DFT (PBEsol) gives CuAl2-type Fe2B a lattice parameter a of 5.008 angstrom, a c-axis length of 4.179 angstrom, a ρ of 7.761 g/cc, a ⟨dNN⟩ of 2.124 angstrom and a minimum atomic pair distance r_min of 2.090 angstrom. When Fe2B (I4/mcm) is measured, a = 5.109, c = 4.248 Å (CuAl2 type) and the density is 7.3 g/cm³ (298 K).
DFT (PBEsol) predicts that RuWO5 (Amm2) has a lattice parameter a of 3.737 angstrom, a b lattice parameter of 3.899 angstrom and a c-axis length of 12.30 angstrom.
DFT (PBE) gives MgO (P4_2/mnm) a lattice parameter a of 5.568 angstrom, a c-axis length of 3.294 angstrom, a ρ of 2.622 g/cc, a ⟨dNN⟩ of 1.972 angstrom and a minimum atomic pair distance r_min of 1.972 angstrom. Measurements on MgO (periclase, Fm-3m) find a density of 3.6 g/cm³ (298 K).
DFT (PBE) predicts that PdNiSi2 (P2_1/m) has a lattice parameter a of 5.419 angstrom, a b lattice parameter of 3.412 angstrom, a c-axis length of 5.923 angstrom, a ρ of 6.711 g/cc, a ⟨dNN⟩ of 2.350 angstrom and a conventional unit cell angle β of 90.44 deg.
DFT (PBE) gives Ta2NbGe6 (C222) a lattice parameter a of 5.006 angstrom, a b lattice parameter of 8.672 angstrom and a c-axis length of 6.809 angstrom.
DFT (PBEsol) predicts that Ca_Sc in ScNi2 (Fd-3m) (1/8 substitution) has a lattice parameter a of 6.842 angstrom, an average distance from the dopant site to its 16 nearest neighbors of 2.909 angstrom and a volumetric strain based on volume per atom of 1.383 %.
DFT (r2SCAN) gives MgZnO2 (Cmmm) a lattice parameter a of 7.766 angstrom, a b lattice parameter of 7.780 angstrom, a c-axis length of 3.269 angstrom, a ρ of 4.092 g/cc, a ⟨dNN⟩ of 1.946 angstrom and a minimum atomic pair distance r_min of 1.936 angstrom.
PBE+D3(BJ) gives P_S (site 1 of 4) in W3MoS8 (Pmm2) (1/16 substitution) a lattice parameter a of 3.165 angstrom, a b lattice parameter of 11.93 angstrom, a c-axis length of 5.479 angstrom, an average distance from the dopant site to its 3 nearest neighbors of 2.415 angstrom and a volumetric strain based on volume per atom of -0.945 %.
DFT (PBE) gives ZnO (P4_2/mnm) a lattice parameter a of 5.623 angstrom, a c-axis length of 3.287 angstrom, a ρ of 5.201 g/cc, a ⟨dNN⟩ of 1.971 angstrom and an average distance from Zn to its 4 nearest neighbors of 2.006 angstrom. As measured, ZnO (zincite, P63mc) has a density of 5.7 g/cm³.
DFT (PBEsol) gives Co_Ag in KAgO (I4/mmm) (1/12 substitution) a lattice parameter a of 9.701 angstrom, a c-axis length of 5.448 angstrom, an average distance from the dopant site to its 2 nearest neighbors of 1.751 angstrom and a volumetric strain based on volume per atom of -0.970 %.
r2SCAN+D3(BJ) gives In_Hf in HfSnS4 (P3m1) (1/4 substitution) a lattice parameter a of 3.661 angstrom, a c-axis length of 11.65 angstrom, an average distance from the dopant site to its 6 nearest neighbors of 2.611 angstrom and a volumetric strain based on volume per atom of -0.829 %.
DFT (r2SCAN) gives B_Si (next to 1 Ge and 3 Si) in SnGeSi (P3m1) (doped with 25% boron) a lattice parameter a of 4.050 angstrom, a c-axis length of 10.24 angstrom, an average distance from the dopant site to its 4 nearest neighbors of 2.298 angstrom and a volumetric strain based on volume per atom of -5.552 %.
r2SCAN+D3(BJ) gives Bi2Sb4Se6Te3 (C2/m) a lattice parameter a of 19.89 angstrom, a b lattice parameter of 4.148 angstrom, a c-axis length of 13.77 angstrom, a ρ of 6.614 g/cc, a ⟨dNN⟩ of 2.866 angstrom and a conventional unit cell angle β of 128.9 deg.
DFT (PBEsol) gives PtNiAl2 (P4/mmm) a lattice parameter a of 2.970 angstrom, a c-axis length of 5.909 angstrom, a ρ of 9.803 g/cc, a ⟨dNN⟩ of 2.537 angstrom and a minimum atomic pair distance r_min of 2.504 angstrom.
DFT (PBE) gives KLaTi2O6 (Cm) a lattice parameter a of 5.606 angstrom, a b lattice parameter of 5.586 angstrom and a c-axis length of 7.860 angstrom.
DFT (PBEsol) gives N_O in a sheet of SnO (1/18 substitution) a lattice parameter a of 3.794 angstrom, a z_max − z_min of the atomic positions of 2.401 angstrom, an average distance from the dopant site to its 4 nearest neighbors of 2.188 angstrom and a per-atom area change ΔA/A0 of 0.727 %.
DFT (PBEsol) gives Ge2BiSbTe5 (Cm) a lattice parameter a of 13.42 angstrom, a b lattice parameter of 6.066 angstrom and a c-axis length of 9.503 angstrom.
DFT (PBE) predicts that GeSiO4 (C2221) has a lattice parameter a of 7.179 angstrom, a b lattice parameter of 7.184 angstrom and a c-axis length of 7.116 angstrom.
PBE+D3(BJ) predicts that BiSbS3 (C2/m) has a lattice parameter a of 14.21 angstrom, a b lattice parameter of 3.841 angstrom, a c-axis length of 8.825 angstrom, a ρ of 5.896 g/cc, a ⟨dNN⟩ of 2.569 angstrom and a conventional unit cell angle β of 93.62 deg.
DFT (PBEsol) gives pyrite-type NiS2 (Pa-3) a lattice parameter a of 5.521 angstrom, a ρ of 4.848 g/cc, a ⟨dNN⟩ of 2.164 angstrom and a minimum atomic pair distance r_min of 2.085 angstrom. In experiments on it, a = 5.67 Å (pyrite type) and the density is 4.45 g/cm³ (vaesite, pyrite type, X-ray density from cell).
DFT (LDA) predicts that Cd_Ga in InGaZnO4 (R3m) (1/4 substitution) has a lattice parameter a of 3.322 angstrom, a c-axis length of 25.49 angstrom, an average distance from the dopant site to its 5 nearest neighbors of 2.105 angstrom and a volumetric strain based on volume per atom of 2.723 %.
DFT (PBEsol) gives Hf_Sc (site 1 of 2) in Y3Sc2InN6 (P3m1) (1/6 substitution) a lattice parameter a of 3.328 angstrom, a c-axis length of 16.18 angstrom, an average distance from the dopant site to its 6 nearest neighbors of 2.239 angstrom and a volumetric strain based on volume per atom of 0.013 %.
r2SCAN+D3(BJ) predicts that TiSn2S4Se2 (P3m1) has a lattice parameter a of 3.635 angstrom and a c-axis length of 17.90 angstrom.
DFT (PBE) predicts that MnZnSe2 (R3m) has a lattice parameter a of 4.114 angstrom and a c-axis length of 40.48 angstrom.